Calculated properties

crystal; symmetry; system; functional; remark; result
C15b MgCu₄Sn; -; In_{Mg} defect, 1 out of 4; GGA-PBEsol; -; density of states within about 0.4 eV of the Fermi level 0.179 states/eV per atom
shandite Co₃In₂S₂; -; Hᵢ (q = 0) defect, 28-atom host supercell; GGA-PBE; doubtful; density of states within about 0.4 eV of the Fermi level 0.636 states/eV per atom
tetragonal Ti₃Pd₅; P4/mmm; Au_{Pd} defect (next to 5 Pd and 5 Ti), 1 out of 20; r²SCAN; -; density of states within about 0.4 eV of the Fermi level 0.696 states/eV per atom
tetragonal ordered Mg₀.₇₅Cd₀.₂₅Cu₂; P-4m2; V_{Cu} (q = 0) defect (site 1 of 2), 24-atom host supercell; r²SCAN; -; density of states within about 0.4 eV of the Fermi level 0.352 states/eV per atom
4Hb-TaSe2; P63/mmc; I substituting for Se (site 1 of 2), 1 in 24; PBE+D3(BJ); -; density of states within about 0.4 eV of the Fermi level 0.548 states/eV per atom
LaIrSi3; I4mm; -; vdW-DF-cx; -; density of states within about 0.4 eV of the Fermi level 0.316 states/eV per atom
tetragonal Fe₃RuZn₂Ge₂; I4mm; -; GGA-PBEsol; -; "density of states within about 0.4 eV of the Fermi level 0.964 states/eV per atom; spin polarisation near the Fermi level -44.42 %; largest spin moment on one atom 1.723 μB"
cubic SrPbNb₂O₆; Fm-3m; -; r²SCAN; -; density of states within about 0.4 eV of the Fermi level 0.316 states/eV per atom